zinc-blende InSb (space group F-43m); LDA; empirical-model Hv: 3.371 GPa; longitudinal sound velocity vl (polycrystalline): 3.619 km/s; vt (polycrystal): 1.958 km/s; Debye characteristic temperature from elastic data: 201.3 K; vs measured: Vickers hardness 2.2 GPa (sphalerite, 50 g load), longitudinal speed of sound 3.4 km/s, transverse speed of sound 1.91 km/s (293 K), Debye temperature 200 K (zincblende, from elastic constants)
Cs2MoTlF6 (space group Fm-3m); PBE; effective mass of electrons: 0.60 m₀